Simulation summary

At the r2SCAN level, the Pt-Al compound PtAl₂ (Fm3̄m) (CaF2 prototype, tensile axis ∥ [110], all other σij = 0) (remark: past the first instability in r2SCAN) shows a length of the most stretched Pt–Al bond at 17.5% tensile strain of 2.794 angstrom.